First-principles data

PBEsol run on Bi3Sb5 [R3m], +0.75% biaxial strain in the (0001) plane finished: energy relative to the unstrained cell = 1.005 meV/atom, mean in-plane stress, positive in tension = 0.679 GPa
PBE+D3(BJ) run on tetragonal HgCdBr4 [P-4m2, #115], -0.75% biaxial strain in the (001) plane finished: energy relative to the unstrained cell = 0.256 meV/atom, mean in-plane stress, positive in tension = -0.138 GPa
MACE-MPA-0 (machine-learned potential) run on stannite-type copper manganese tin sulfide, +1.5% biaxial strain in the (001) plane finished: energy relative to the unstrained cell = 1.779 meV/atom, mean in-plane stress, positive in tension = 0.918 GPa
MACE-MPA-0 (machine-learned potential) run on orthorhombic NiCo4Si10 [Immm, #71], +1.6% biaxial strain in the (001) plane, other dimensions held finished: energy relative to the unstrained cell = 8.709 meV/atom, mean in-plane stress, positive in tension = 6.328 GPa
PET-OMat-S (machine-learned potential) run on tetragonal V3C2F [P-4m2, #115], +1.2% biaxial strain in the (001) plane finished: energy relative to the unstrained cell = 527.9 meV/atom, mean in-plane stress, positive in tension = 4.116 GPa
PBE run on Al2Cu [I4/mmm], -1% uniaxial strain along [100] (remark: doubtful) finished: energy relative to the unstrained cell = 0.585 meV/atom
PBE+D3(BJ) run on W2SSe3 [P3m1], -1% uniaxial strain along [1-100] finished: energy relative to the unstrained cell = 1.508 meV/atom, uniaxial stress, positive in tension = -2.256 GPa
MACE-MPA-0 (machine-learned potential) run on monoclinic Ni6CoMn [C2/m, #12], +0.5% biaxial strain in the (001) plane finished: energy relative to the unstrained cell = 0.535 meV/atom, mean in-plane stress, positive in tension = 1.517 GPa